reaction Mo(CH2CHCH2)Cp(CO)2* → Mo(CH2CCH2)Cp(CO)2* + H* on Mo(321)
functional: rev-vdW-DF2
remark: this method missed its lab check; an adsorbate's ring lies on the surface, and has nearly left its metal; the barrier may be too low, as DFT didn't follow the whole path; the barrier may be far too high, as the path may not begin at the reactant's lowest pose
activation barrier from the adsorbed reactant: 0.78 eV